r²SCAN+U gives Ba2FeAs2O6 (C2/m) a magnetisation of 0.23 T.

r²SCAN gives Y2PtAu (Amm2) an electrons per atom (filled shells, Y 4d) of 2.0, a band centre from the Fermi level (filled shells, Y 4d) of -2.54 eV, an electrons per atom (filled shells, Pt 5d) of 9.0, a band centre from the Fermi level (filled shells, Pt 5d) of -3.26 eV, an electrons per atom (filled shells, Au 5d) of 9.5 and a band centre from the Fermi level (filled shells, Au 5d) of -5.40 eV.

r²SCAN with spin–orbit coupling gives gamma′-Fe3NiN an orbital moments (spins along a, Fe) of 0.053 μB, an orbital moments (spins along a, Ni) of 0.074 μB and an orbital moments (spins along a, N) of 0.002 μB.

r²SCAN gives La3Zn4Al2 (#12) a net magnetic moment of 0.15 μB/atom.